Within DFT (PBE), alpha-Ti (P63/mmc) is found to have a bulk modulus of 114 GPa. Experiment gives it a bulk modulus of 108.4 GPa (α).